Computed values

With r2SCAN ΔSCF on r2SCAN+rVV10 geometries, we obtain for a surface Zr atom (bonded to 6 O and H; 0.9 Å below the adsorbate-free surface's top heavy atom) beside intact adsorbed SiH2Cl2 on bare monoclinic-phase ZrO2 (-111) substrate (coverage 0.75 × 10¹⁴ cm⁻²) (remark: its lab check passed, but had no case like this; at best metastable, as a reacted form is lower; less sure for a transition metal in a compound) a Zr 3d5/2 chemical shift referenced to the substrate's own Zr 3d5/2 line of -0.04 eV, an initial-state contribution to the Zr 3d5/2 core-level shift relative to the substrate peak of -0.02 eV and a screening component of the substrate-referenced zirconium 3d5/2 binding-energy shift of -0.02 eV.